{"compound": "α-cristobalite SiO2(101) with 4.9 single silanols per nm²", "system": "band of the wag of CH2 bonded to C and O (mixed with the umbrella of CH3 bonded to C; 3 modes per cell) at the reacting site after the step O-H* + Hf(OEt)4 → O-Hf(OEt)3* + EtOH, 1.6 nm² cell", "method": "r2SCAN+rVV10", "remark": "not checked against measurements; the product may have lower forms", "absolute IR intensity A per cell (E-field perpendicular to the surface) [km/mol]": 5.5}
{"compound": "β-Si3N4(0001) with 6.0 NH2 and 6.0 NH per nm²", "system": "band of the rock of NH2 bonded to two Si (one mode per cell) at the reacting site before the step N-MoF5* + NH3 → N-MoF4(NH2)* + HF (earlier: MoF6 binds at N-H and loses F as HF; one surface proton had also moved), 1.5 nm² cell", "method": "r2SCAN+rVV10", "remark": "not checked against measurements", "absolute IR intensity A per cell (E-field perpendicular to the surface) [km/mol]": 3.5}
{"compound": "Si(110) slab with H atoms on the remaining surface sites", "system": "band of the Si-H stretch of SiH bonded to three Si (3 modes per cell) beside the reacting site before the step SiHCl3(g) → SiHCl2* + Cl* (at two bonded surface atoms (bare Si and bare Si)), lateral cell size 1.3 nm²", "method": "rev-vdW-DF2", "remark": "not checked against measurements", "absolute IR intensity A per cell (E-field perpendicular to the surface) [km/mol]": 25}
{"compound": "hydroxyl-terminated monoclinic HfO₂(1̄11) with 2.3 terminal and 2.3 bridged OH per nm²", "system": "band of the bend of OH bonded to Al and Hf (the higher in wavenumber of 2 such; one mode per cell) at the reacting site after the step O-H* + AlMe3 → O-AlMe2* + CH4, lateral cell size 1.3 nm²", "method": "r2SCAN+rVV10", "remark": "not checked against measurements; the product may have lower forms", "absolute IR intensity A per cell (E-field perpendicular to the surface) [km/mol]": 81}
{"compound": "a-InGaZnO₄ terminated by OH at an areal density of 6.9 nm⁻²", "system": "band of the bend of OH bonded to two Zn (mixed with the twist of SiH2 bonded to two O; the higher in wavenumber of 2 such; one mode per cell) at the reacting site after the step O-H* + O-SiH2(NEt2)* → (O)2SiH2* + HNEt2 (earlier: SiH2(NEt2)2 binds at O-H and loses NEt2 as HNEt2), lateral cell size 1.2 nm²", "method": "PBEsol", "remark": "not checked against measurements; one small patch, and a learned potential made the glass; the product may have lower forms", "absolute IR intensity A per cell (E-field perpendicular to the surface) [km/mol]": 5.0}